First-principles data

At the r2SCAN on HSE06 geometries level, Ge_Zr–Mg_Zr in monoclinic zirconium(IV) oxide (charge -1, spin 1/2, about C1 symmetry, nucleus: Zr with 7 O at 2.01 to 2.33 Å, 2.16 Å from the atom with the most spin) (remark: this charge is never the stable one; the isotropic part lacks core polarization; in a test radical the isotropic part was over 25% off the all-electron value) shows an axial hyperfine parameter b of ⁹¹Zr (defined by A∥ = a + 2b) of -0.61 MHz.